DFT results

Q: What does r2SCAN give for monoclinic Au<sub>3</sub>Tl<sub>2</sub>Sb<sub>2</sub> in P2/m, no. 10?
A: The V/N is 28 Å³ per atom.

Task: estimate the r2SCAN result for trigonal Na<sub>3</sub>ScBr<sub>6</sub> in P-31c, no. 163 (remark: without LO-TO splitting).
Answer: highest phonon wavenumber at q = 0 (without LO–TO splitting) 287 1/cm

Q: What does r2SCAN give for monoclinic Sn<sub>2</sub>O<sub>3</sub>F<sub>2</sub> in C2/m, no. 12?
A: The ρ<sub>calc</sub> is 5.67 g/cm³, the energy above the convex hull of competing phases is 109 meV/atom and the cohesion energy is 4.43 eV per atom.

Task: estimate the PBEsol, harmonic result for orthorhombic LuTcB<sub>4</sub> in Cmmm, no. 65.
Answer: minimum PBEsol ω<sub>opt</sub> at Γ (< 0 if imaginary) 124 1/cm, highest zone-centre vibrational frequency in PBEsol neglecting LO–TO splitting 940 1/cm, lowest phonon frequency at cell-doubling q-points (PBEsol, negative if imaginary) 106 1/cm, PBEsol minimum phonon frequency ω<sub>min</sub> (negative if imaginary, otherwise set to 0) 0 1/cm, maximum phonon frequency (PBEsol) 978 1/cm and average phonon wavenumber in GGA-PBEsol 472 1/cm

Q: What does r2SCAN+rVV10 give for tetragonal NaLi(BF<sub>4</sub>)<sub>2</sub> in P-4, no. 81 (remark: without LO-TO splitting)?
A: The highest phonon wavenumber at q = 0 (without LO–TO splitting) is 1141 1/cm.

Q: What does r2SCAN+U give for Li2Ni2TiO5 in C2?
A: The largest atomic magnetic moment is 1.66 μB, the spontaneous magnetization is 0.00 T and the lowest energy among non-FM spin configurations, referenced to FM is -56 meV per magnetic atom.

Q: What does r2SCAN+rVV10 give for monoclinic Na<sub>2</sub>MoO<sub>3</sub>S in P2<sub>1</sub>/m, no. 11?
A: The V/N is 17 Å³ per atom.

Task: estimate the PBEsol, at 300 K with vibrations result for tetragonal Mg<sub>3</sub>ZrHg<sub>5</sub> in I4mm, no. 107.
Answer: vibrationally corrected PBEsol equilibrium volume at 300 K 20.79 Å³ per atom

Task: estimate the r2SCAN result for SrBi2O3(TeO3) in Cmc21.
Answer: maximum electromechanical coupling coefficient k_t² 1.8 %, highest longitudinal piezoelectric charge constant 8.3 pC/N, maximum longitudinal piezoelectric stress coefficient 0.61 C/m2, maximum effective transverse piezoelectric coefficient e<sub>31</sub>,f 0.46 C/m2, maximum longitudinal piezoelectric voltage coefficient 43.4 mV m/N and highest thin-film figure of merit for energy harvesting (e31,f²/ε) 1.1 GPa

Task: estimate the PBEsol result for orthorhombic CaIn<sub>7</sub>Sn in Fmm2, no. 42.
Answer: total magnetic moment per atom 0.0 μB/atom

Task: estimate the r2SCAN+rVV10 result for hexagonal Cs<sub>4</sub>PtAu<sub>3</sub> in P-6m2, no. 187.
Answer: ρ<sub>calc</sub> 7.16 g/cm³, energy above the convex hull of competing phases 48 meV/atom, cohesion energy 2.82 eV per atom and total density of states (TDOS) at E<sub>F</sub> 0.41 per eV per atom

Task: estimate the r2SCAN+rVV10 with independent particles and HSE06's gap, at 589 nm result for triclinic BaGeO<sub>3</sub> in P-1, no. 2 (gap: HSE06, wavelength: 589, thickness: 500).
Answer: index of refraction at λ = 589 nm (if hν is below the direct bandgap) 1.76 and birefringence Δn at 589 nm for a photon energy below the direct gap 0.009